Calculated properties

Calculations on ZnCN₂ (space group R3̄m) (+1% [11̄00] uniaxial strain) with vdW-DF2 yield a calculated direct band gap of 3.048 eV.

With GW (G₀W₀@HSE06), we obtain for GaAs5Se6Te3 (space group P3m1) (+3% biaxial strain in the (0001) plane) (remark: doubtful: the result may have an error that comes from the set-up or the analysis) a calculated direct band gap of 0.646 eV.

With r2SCAN, we obtain for PbSnCaSrTe₄ (space group P2/m) (+2% [010] uniaxial strain) a calculated direct band gap of 1.507 eV.

With HSE06, we obtain for ordered Si₀.₅Sn₀.₅ (space group I4̄) (+1.6% biaxial (001) strain at constant perpendicular cell length) a calculated direct band gap of 1.194 eV, a ΔE vs. the undeformed cell of 6.275 meV/atom and a mean in-plane normal stress in the tension-positive convention of 2.257 GPa.

Calculations on GeTeF6 (space group R-3) (at 5 GPa) with HSE06 yield a calculated direct band gap of 3.605 eV and a hole effective mass (harmonic mean over directions) of 0.483 m_0.

With HSE06, we obtain for CdAs₂ (space group I4₁22) ((100) in-plane biaxial strain of -0.8%) a calculated direct band gap of 1.552 eV, a ΔE vs. the undeformed cell of 0.749 meV/atom and a mean in-plane normal stress in the tension-positive convention of -0.491 GPa.

Calculations on PdNiBa₂O₆ (space group R3) with HSE06 yield a calculated direct band gap of 2.402 eV.

With DD-PBE0, we obtain for TiAl₂O₅ (space group Pnnm) (under an applied pressure of 20 GPa) a calculated direct band gap of 6.803 eV.